Computed values

Pb2Sn4Se5Te (space group P3m1) / LDA / volume 26.9 Å³/atom
monoclinic SiTe2F5 (space group #12) / r²SCAN+D3(BJ) / volume 17.0 Å³/atom